DFT results

With rev-vdW-DF2, we obtain for the loss of one H atom from adsorbed CH3CH(CH2)NC(CH2)N to the Ni/Si-terminated NiSi(111) surface, leaving CH3C(CH2)NC(CH2)N* and H* (remark: not checked against measurements) a ΔE_rxn (species adsorbed separately) of -0.01 eV.
With optB88-vdW//r2SCAN+rVV10, we obtain for the reaction Hf(NEtMe)4 → C12H31HfN4* + H* (by C-H scission; Hf(NEtMe)4 = tetrakis(ethylmethylamido)hafnium) on bare Mo(110) slab (1.12 nm² cell) (remark: r2SCAN+rVV10 missed its lab check on barriers; crowded by its periodic images) a barrier height measured from the adsorbed state of 0.51 eV and a transition-state level, with the zero of energy at the separated reactants of -2.72 eV.
With LAK on r2SCAN geometries, we obtain for S-doped InP (F-43m, 6.1×10²⁰ cm⁻³, 3.12% of P sites substituted) (periodic array of neutral dopants, at the undoped r2SCAN+rVV10 lattice, no spin-orbit coupling) (remark: not checked against measurements) a calculated undoped band-gap energy Eg0 of 1.599 eV.
Calculations on S on O's site in HfZrO4 [Pc] (polar orthorhombic phase, Hf and Zr in alternate (001) planes, charge 0, on the O site with 2 Hf at 2.04 to 2.14 Å and 1 Zr at 2.17 Å, atom: O with 2 Hf at 2.07 to 2.14 Å and 2 Zr at 2.20 to 2.29 Å, 4.2 Å from the defect) with r2SCAN ΔSCF (remark: such values missed their lab check) yield an oxygen 1s core-electron binding energy minus its value at the same site in the defect-free lattice of 0.23 eV, an O 1s core-level shift with respect to the site-averaged pristine bulk value of 0.44 eV, an initial-state component of the oxygen 1s XPS chemical shift, referenced to the same crystallographic site in the defect-free host of 0.21 eV and a final-state term of the O 1s CLS (referenced to the equivalent site in the defect-free bulk) of 0.02 eV.
Calculations on an O atom (bonded to 1 In and 2 Ga; 2.90 Å from the defect) at interstitial H (charge +1; as a hydroxyl; nearest metals Ga at 2.3 Å, Zn at 2.4 Å, Ga at 2.5 Å, Zn at 2.7 Å and Ga at 2.9 Å) in a-In–Ga–Zn–O with cation ratio In:Ga:Zn = 1:2:1 with r2SCAN (remark: not checked against measurements; a learned potential made the glass; without the cell's charged background, about 0.2 eV higher per unit of positive charge; with the core hole its sign may differ) yield an initial-state O 1s core-level shift (CLS) from the mean O binding energy in the defect-free film of -0.01 eV and an initial-state O 1s core-level binding energy shift relative to the same atom in the defect-free structure of -0.28 eV.
Calculations on O replacing N in the TiN(001) / a-Al2O3 / TiN(001) stack (in the electrode's outer plane at interface 1, at a site bonded to 1 Al + 5 Ti, 8.6×10¹³ per cm²) with r2SCAN (remark: one site in one model; includes a wider rearrangement of the stack; only its sign was checked against measurements) yield a shift in electron barrier height (positive if the EWF increases) of -0.05 eV.
Calculations on an N vacancy near the Si3N4/GaN interface, polar faces of GaN (1.4 Å into the amorphous Si3N4 from interface 2, the N face, (000-1), of GaN against Si3N4, total charge +1, reaction: the N vacancy + H2 → 2 H on its cations) with HSE06 (remark: one path at one site in one model; the bonds that change differ from those named; the reactants have a lower arrangement; not checked against measurements) yield a forward reaction barrier of 0.81 eV and a ΔE = E_final − E_initial of -0.36 eV.
Calculations on the reaction H(g) → H(surface) on initially clean Cu(100) after adsorption of 7.9 H atoms per nm² (1.01 nm² cell) with RPBE//r2SCAN+rVV10 (remark: r2SCAN+rVV10 missed its lab check; a rebuilt layer, which a real surface needn't reach) yield a mean ΔE_rxn from zero up to this coverage of -2.33 eV.
Calculations on tetragonal HfO2:Sc,Ta (P42/nmc, 12.5% Sc and 12.5% Ta relative to all cations) (stress-free, one quasi-random Hf24Sc4Ta4O64 cell) with LDA (remark: not checked against measurements; the tetragonal cell is distorted, and is tetragonal only on average) yield a calculated bandgap (counting any defect levels) of 3.72 eV.
With r2SCAN+rVV10 with HSE06 band edges, we obtain for Ta at the W position in 2H-WSe2 (in the growth that favours it most, with chemical potentials relative to the elements of -2.34 eV for Ta and -1.37 eV for W) (remark: not checked against measurements) a defect formation energy of the -1 charge state for EF at the valence band edge of 0.36 eV and a midgap formation energy of -0.39 eV.
Calculations on a freestanding 1.81 nm thick membrane with (111) surface orientation, made of cubic Pt [Fm-3m] (8 atomic layers, 300 K, current along [1-21]) with r2SCAN on rescaled PBEsol geometries (remark: not checked against measurements) yield a ballistic conductance per unit width for a Fermi level shift of -0.2 eV of 41.2 G₀/nm, a ballistic conductance per unit width for a Fermi level shift of -0.1 eV of 43.4 G₀/nm, a ballistic conductance per unit width for a Fermi level shift of +0.1 eV of 35.1 G₀/nm and a ballistic conductance per unit width for a Fermi level shift of +0.2 eV of 29.3 G₀/nm.
With r2SCAN+rVV10, we obtain for wurtzite Al0.83Sc0.17N with Lu on 2.08% of the cation sites (stress-free, one quasi-random Al39Sc8LuN48 cell, uniform polarization reversal through the layered hexagonal structure) a volume per cation at the transition state of 21.02 Å3, a saddle-point c/a ratio of 1.294 and a calculated bandgap (at the transition state) of 2.64 eV.
With HSE06-D3(BJ)//r2SCAN+rVV10, we obtain for the reaction F* + H* → HF(g) (recombinative desorption) at neighbouring atoms of two dimers in one row (Ge-F and Ge-H) on Si(001)-(2×1), bare except at the reaction site (2.36 nm² cell) (remark: not checked against measurements; a state with two lone dangling bonds may have a lower, spin-polarized form) a net reaction energy to the desorbed, separated products of 1.30 eV, a reaction energy ΔE before by-product desorption, products adsorbed of 1.02 eV and a desorption energy of the gaseous product of 0.28 eV.
With optB88-vdW//r2SCAN+rVV10, we obtain for the reaction Hhfac → hfac* + H* (by O-H scission; Hhfac = hexafluoroacetylacetone (enol)) on bare W(110) slab (1.13 nm² cell) (remark: r2SCAN+rVV10 missed its lab check on barriers) a barrier height measured from the adsorbed state of 0.94 eV and a transition-state level, with the zero of energy at the separated reactants of -2.25 eV.
With r2SCAN+rVV10, we obtain for the etch step COF2(g) → COF (on 1 O and 1 Zn) + F (on 2 Zn) (COF2 breaking its C-F bond) on bare wurtzite ZnO(10-10) (1.34 nm² cell) (remark: not checked against measurements; the path starts from an adduct; the saddle covers only a later part of the step) a barrier height ΔE‡ above the adsorbed pre-reaction complex of 0.14 eV and a transition-state energy minus the sum of the isolated reactant energies of -1.35 eV.
Calculations on the etch step *ReF3 + *F → ReF4(g) (the Re is an adatom, and takes F from the terrace) on (0001) surface of rhenium carrying 3.8 F per nm² on the terrace (1.05 nm² cell) with RPBE//r2SCAN+rVV10 (remark: not checked against measurements; the path was followed in a higher electronic state) yield an E_rxn to the adsorbed product state of 0.25 eV.
With r2SCAN, we obtain for Os on Si's site in α-quartz SiO2 [P3221] (net spin 3 μB at charge -1 and 2 μB at charge -2, in a metastable form at charge -2) (remark: such energies were too low in their lab check) a Franck-Condon photoionization energy for electron release from charge -2 of 1.47 eV and a vertical emission energy for recombination of a valence band hole with the defect in charge state -2 of 5.14 eV.
Calculations on the Mg–Cu pair (neutral atoms, isolated) (lowest electronic state found, relative to the separate atoms) with scalar-relativistic r2SCAN (remark: not checked against measurements) yield an interaction energy ΔE_int at 0.45 Å of 937.0 eV, an interaction energy ΔE_int at 0.5 Å of 688.0 eV, an interaction energy ΔE_int at 0.6 Å of 395.2 eV, an interaction energy ΔE_int at 0.7 Å of 240.3 eV, an interaction energy ΔE_int at 0.8 Å of 145.9 eV and an interaction energy ΔE_int at 0.9 Å of 87.51 eV.
With r2SCAN-D4//ωB97X-D3(BJ), we obtain for the gas-phase reaction CH3CH2OH + Si(NH2)(OSiH3)3 → NH3 + Si(OSiH3)3(OCH2CH3) (second reactant: a molecular model of an amino group on oxide; surface modeled: silicon oxynitride) (remark: not checked against measurements) a singlet TS enthalpy relative to isolated reactants (T = 298 K) of 46.0 kJ/mol.
Calculations on the gas-phase DI channel e⁻ + CoF2 → 2e⁻ + CoF⁺ + F with ωB97M-V//ωB97X-D3(BJ) (remark: not checked against measurements) yield a thermodynamic energy threshold E_thr at 0 K of 13.96 eV.
Calculations on decomposition of adsorbed Al(C2H5)F2 to adsorbed AlF2 and adsorbed C2H5 on Al/Rh-terminated RhAl(110) with harmonic transition-state theory on optB88-vdW//rev-vdW-DF2 (remark: the same calculation in rev-vdW-DF2 missed its lab check on barriers) yield a log10 k_fwd (s⁻¹) at 200 °C of 3.8, a log10 k_fwd (s⁻¹) at 300 °C of 5.2, a log10 k_fwd (s⁻¹) at 400 °C of 6.3, a log10 of the reverse rate constant in s⁻¹ at 300 °C, per site at unit coverages of 6.3 and a log10 of the reaction probability per incident gas molecule at 300 °C of 0.0.
Calculations on Gd-doped wurtzite Ga0.75Sc0.25N with Gd on 2.08% of cation sites (stress-free, one quasi-random Ga35Sc12GdN48 cell, lowest unconstrained path found for polarization reversal in 48 formula units) with LDA (remark: not checked against measurements) yield an energy barrier to polarisation reversal, ΔEb of 92.9 meV per formula unit.
Calculations on Si lattice sites left vacant at random in orthorhombic TiSi2 [Fddd] (2.9 per 100 lattice sites, or 4% of the Si sites) with PBEsol yield an rms displacement u_rms of atoms from their lattice sites of 0.04 Å and a largest principal strain against the perfect crystal at equal volume (in any cell, uncertain by up to 2 points) of 0.3 %.
With r2SCAN, we obtain for the Σ3 [1-10] (22-1)/(001) asymmetrical tilt grain boundary in diamond-structure germanium (remark: from thin grains and few k-points, so it can be tenths of an eV off; the two grains' band edges are offset, which narrows the gap) a highest filled level measured from the bulk valence band maximum of -0.07 eV and a lowest unoccupied level measured from the bulk CBM of -0.31 eV.